Simulation summary

* magnesium tin nitride in I-42d: HLE16 hole conductivity effective mass (directional harmonic mean) 0.595 m_0
* intermetallic RhCo5 in P4/mmm: DFT-PBEsol lowest optical phonon frequency at Γ (imaginary shown as negative) 108.4 cm-1
* intermetallic LaYNb4Ru6 in I4/mmm: DFT-PBEsol polycrystalline longitudinal sound velocity 5.072 km s⁻¹, v_t (polycrystal) 2.506 km s⁻¹, Debye temperature from elastic wave velocities 324.6 K
* cobalt gallium selenide (CoGa2Se4) in I-42m, +0.75% biaxial strain in the (001) plane: DFT-r2SCAN V/N 24 Å³/atom
* intermetallic IrAg2In3 in P2/m: RPA@r2SCAN heat of formation 0.0 eV per atom
* intermetallic Ti4Mn in I4/m, on the lattice of Ti4Mo: AM05 DOS near E_F (about ±0.2 eV) 1.524 states/eV per atom
* Nb3RuCN2 in Immm: r2SCAN+rVV10 heat of formation -0.7 eV per atom
* NaGaSiO4 in I-4: MACE-MPA-0 (machine-learned potential) bulk modulus B_0 51 GPa